{"compound": "[NbO(C₂H₄NO₂)(C₂H₅NO₂)(OH)₂] dissolved in water", "system": "distorted octahedral, singlet, ligand bound by 1 amine N and 2 carboxyl O, protonated at amine N; ligand, in any protonation state: glycinate", "method": "ωB97M-V/SMD//B3LYP-D4 with no outer waters", "lowest Wiberg bond index (WBI) among the Nb–carboxyl O bonds": 0.27, "greatest Wiberg BO of any Nb–O(carboxy) bond": 0.48, "Nb–N(amine) Wiberg bond index": 0.34, "Nb–oxo Wiberg bond index": 1.84, "smallest Nb–O(hydroxide) Wiberg bond index (WBI)": 0.74, "highest WBI among the Nb–OH bonds": 0.87}